Calculated properties

When K2Be2Si3O9 [P21/c] is calculated with DFT (r2SCAN), the calculated least direct gap is 5.58 eV.
When Tl$_{4}$ThTe$_{4}$ [C2/m] is calculated with hybrid DFT (HSE06), the calculated least direct gap is 1.63 eV, the calculated band gap with spin-orbit coupling is 1.25 eV and the calculated least direct gap with spin-orbit coupling is 1.27 eV.
We ran hybrid DFT (HSE06) on AgInSiSe$_{4}$ [I$\bar{4}$] and found that its calculated least direct gap is 2.26 eV and its calculated band gap with spin-orbit coupling is 2.25 eV.
We ran hybrid DFT (HSE06) on Sr$_{6}$UO$_{8}$ [Fm$\bar{3}$m] and found that its calculated least direct gap is 1.92 eV.
When HgZnS$_{2}$ [Pmn2$_{1}$] is calculated with hybrid DFT (HSE06), the calculated least direct gap is 1.49 eV, the calculated band gap with spin-orbit coupling is 1.49 eV and the calculated least direct gap with spin-orbit coupling is 1.49 eV.
When Na$_{2}$CdUTe$_{4}$ [P2/m] is calculated with hybrid DFT (HSE06), the calculated least direct gap is 1.58 eV.
When (NH$_{4}$)$_{4}$HgBr$_{6}$ [P4/mnc] is calculated with hybrid DFT (HSE06), the calculated least direct gap is 3.36 eV, the calculated band gap with spin-orbit coupling is 3.18 eV and the calculated least direct gap with spin-orbit coupling is 3.33 eV.
We ran hybrid DFT (HSE06) on NaH$_{2}$AsO$_{4}$·H$_{2}$O [P2$_{1}$2$_{1}$2$_{1}$] and found that its calculated least direct gap is 6.17 eV and its calculated band gap with spin-orbit coupling is 6.13 eV.
We ran hybrid DFT (HSE06) on MnSnWO$_{6}$ [P$\bar{3}$1c] and found that its calculated least direct gap is 3.00 eV and its calculated band gap with spin-orbit coupling is 2.83 eV.
We ran hybrid DFT (HSE06) on Rb2PbCd2Se4 [C2/m] and found that its calculated least direct gap is 2.61 eV, its calculated band gap with spin-orbit coupling is 1.98 eV and its calculated least direct gap with spin-orbit coupling is 2.28 eV.
We ran hybrid DFT (HSE06) on C$_{5}$H$_{9}$N$_{2}$O$_{8}$Yb [C222$_{1}$] and found that its calculated least direct gap is 4.82 eV.
We ran r2SCAN+rVV10 on KI2 [I4/mmm] and found that its calculated least direct gap is 1.72 eV and its calculated band gap with spin-orbit coupling is 1.45 eV.